Simulation summary

* HfPdSi₂Zn in I4̄m2: optB88-vdW enthalpy of formation -0.4 eV atom⁻¹
* GaMoO₃ in P2₁/m: HSE06 hybrid DFT (remark: not the ground state) enthalpy of formation -1.7 eV atom⁻¹